SevenNet-0+D3(BJ) (machine-learned potential) predicts that HoSCl (No. 59) (uniaxial strain ∥ [001]: +1.5%) has an energy relative to the unstrained cell of 0.406 meV/atom and a uniaxial stress, positive in tension of 0.320 GPa.

r²SCAN gives SnHgCu2Se2S2 (No. 42) (+1.6% isotropic strain within the (001) plane) an energy relative to the unstrained cell of 2.216 meV/atom and a mean in-plane stress, positive in tension of 1.023 GPa.

r²SCAN+rVV10 gives SnHfSe4 (No. 164) (+1% isotropic strain within the (0001) plane) an energy relative to the unstrained cell of 2.262 meV/atom and a mean in-plane stress, positive in tension of 1.387 GPa.

r²SCAN predicts that Al2NiRu4W (No. 166) (under biaxial strain of +2.4% in the (10-10) plane, other dimensions fixed) (remark: doubtful) has an energy relative to the unstrained cell of 27.29 meV/atom.

MACE-MPA-0 (machine-learned potential) predicts that L12 Pd3Ti (No. 221) (under biaxial strain of -3% in the (111) plane, other dimensions fixed) has an energy relative to the unstrained cell of 44.94 meV/atom and a mean in-plane stress, positive in tension of -17.37 GPa.

PET-OMAD-S (machine-learned potential) predicts that SnAgCa4N2 (No. 38) (uniaxial strain ∥ [001]: -1.2%) has an energy relative to the unstrained cell of 0.582 meV/atom and a uniaxial stress, positive in tension of -0.771 GPa.

r²SCAN predicts that MoMn2N (No. 160) (-2% isotropic strain within the (11-20) plane) (remark: doubtful) has an energy relative to the unstrained cell of 6.083 meV/atom and a mean in-plane stress, positive in tension of -2.732 GPa.

GGA-PBEsol predicts that ordered Hf0.25Zr0.25Ti0.5O2 (No. 8) (under biaxial strain of -2.4% in the (001) plane, other dimensions fixed) has an energy relative to the unstrained cell of 18.23 meV/atom, a mean in-plane stress, positive in tension of -9.411 GPa and a hole mass (harmonic mean over directions) of 2.117 m_e.